DFT results

Formula; Space group; System; observed; Theory; Remark; Result
H1 Si3; P-3m1, No. 164; -; -; PET-OMAD-S (machine-learned potential); doubtful: it includes the strain energy of another functional's geometry; E_f 0.0 eV per atom
Br1 Cl2 Li3; P3m1, No. 156; -; -; PET-OMat-S (machine-learned potential); -; bulk modulus B0 22 GPa
hafnium titanate; P21/m, No. 11; (0 1 0)-oriented surface, thickness t = 7.7 Å; HfTiO4 (orthorhombic, Pbcn): optical gap = 3.42 eV (film, as deposited, indirect allowed transition, XPS Hf:Ti 0.48:0.52, optical absorption); HSEsol; -; calculated Eg 5.4 eV
Cd2 Mg1 S3; Imm2, No. 44; (0 1 0)-oriented surface, thickness t = 6.1 Å; -; PBEsol; -; electron affinity (EA) 3.9 eV
Mg1 O8 Zn7; Amm2, No. 38; point defect Al_{Zn} (site 3 of 4), 1/14 substitution; -; revPBE; doubtful: it includes the strain energy of another functional's geometry; substitution energy -2.4 eV
In3P2As; I-4m2; neutral As-on-In antisite (next to 4 P), 30-atom cell, from the pure elements; -; PET-OMat-S (machine-learned potential); -; formation energy 1.6 eV
ε-gallium telluride; -; point defect P_{Te} (site 1 of 2), 1/16 substitution; -; PBEsol+D3; doubtful; "total spin moment per cell 0.000 Bohr magnetons; maximum local spin moment 0.000 Bohr magnetons"
N3 Nb1 Ta2; Ima2, No. 46; (0 1 0)-oriented surface, thickness t = 8.9 Å; -; PBE; -; work function Φ 4.6 eV
B2 cesium bromide; -; (1 1 0)-oriented surface, thickness t = 9.0 Å; -; PBE; doubtful: it includes the strain energy of another functional's geometry; γ_surf 0.1 J m-2
L12 MgAg3; Pm-3m; (111) surface, 9.4 Å film; -; WC; doubtful: it includes the strain energy of another functional's geometry; γ_surf 1.0 J m-2
stishovite (silica); -; (1 0 0)-oriented surface, thickness t = 8.5 Å; SiO2 (amorphous): electron affinity = 0.9 eV (300 K, approximate); MS2; -; electron affinity (EA) 3.9 eV
Pb3 S2 Se1; P-3m1, No. 164; point defect Bi_{Se}, 1/4 substitution; -; MACE-MPA-0 (machine-learned potential); -; substitution energy 2.0 eV
Ag1 Al1; R-3m, No. 166; (11-20)-oriented surface, thickness t = 7.4 Å; -; PET-MAD-S 1.6 (machine-learned potential); -; γ_surf 1.1 J m-2
L10 NiFe; P4/mmm, No. 123; (1 1 0)-oriented surface, thickness t = 7.0 Å; -; PBEsol; -; γ_surf 2.8 J m-2
Hf1 O8 Ti1 Zr2; I-42m, No. 121; point defect Nb_{Hf}, 1/5 substitution; -; r2SCAN; -; "unit-cell parameter a 5.033 Å; lattice parameter c 10.40 Å; avg. dopant–NN distance (8 neighbors) 2.173 Å; change in average atomic volume -0.304 %"
Co1 Si1 Ti1; Pnma, No. 62; -; -; PBEsol; -; density of states within about 0.4 eV of the Fermi energy 0.802 states/eV per atom
rock-salt PbSe; Fm-3m; neutral Se-on-Pb antisite, 32-atom cell, Pb-rich; -; PET-OMat-S (machine-learned potential); -; formation energy 3.7 eV
Se4 Ti1 Zr1; P2/m, No. 10; -; -; PBE+D3(BJ); -; E_f -1.2 eV per atom
zinc metastannate; C2/m, No. 12; -; -; rigid-ion Morse (force field); -; volume 13 Å³/atom
Ca1 Ga2 Sb2; R-3m, No. 166; neutral point defect V_{Ca}, 35-atom supercell; -; r2SCAN; -; "mean outward displacement of first-shell atoms from the defect site -0.035 Å; maximum displacement of a host atom from its unrelaxed position 0.077 Å"
O7 Sc2 Si1 Ti1; Cm, No. 8; (0 1 0)-oriented surface, thickness t = 13.2 Å; -; PBE; -; γ_surf 1.2 J m-2
Al4 Cu1 Ru1; P4/nmm, No. 129; (1 0 0)-oriented surface, thickness t = 8.3 Å; -; PBE; -; "mean nearest-neighbour distance 2.459 Å; z_max − z_min of the slab's atomic positions 7.264 Å; shortest nearest-neighbor distance 2.409 Å"
hexagonal zinc metatitanate; -; (0001)-oriented surface, thickness t = 4.6 Å; -; rigid-ion Morse (force field); doubtful; γ_surf 0.9 J m-2
Pt1 S4 Sn1; -; two-dimensional structure; -; PBE; -; electron band mass 0.54 m_e